## InGaZnO4 (amorphous, low density, 5.24 g/cm³), O atom (bonded to 1 In, 1 Ga and 1 Zn; 3.58 Å from the defect) at interstitial H (charge -1; as a hydroxyl; nearest metals Ga at 2.4 Å, Zn at 2.5 Å, Zn at 2.5 Å, In at 2.6 Å and In at 3.1 Å)
HSE06 on r²SCAN geometries results
remark: such values missed their lab check; a learned potential made the glass; metals trap two of the electrons, and in HSE06 such forms are almost never as stable as charge +1; includes a lasting rearrangement of the glass
C_Q(¹⁷O): 4.18 MHz